| Compound | Symmetry | System | Method | Remark | Calculated Eg [eV] | expt. |
|---|---|---|---|---|---|---|
| GeS2Se2Ti | - | 2D sheet | PBEsol | - | 0.00 | - |
| AgAlSSe | Cc | +1.5% biaxial strain in the (010) plane | SCAN | - | 1.85 | - |
| rutile MnF2 | P42/mnm | +3.6% biaxial strain in the (001) plane, other dimensions held | HSE03 | not the ground state | 3.69 | unstrained MnF2 (rutile, P42/mnm): band gap 9.0 eV |
| N3Nb2Ta | Cm, monoclinic | +1.5% axial strain along [010] at fixed cross-section | PBE | - | 0.00 | - |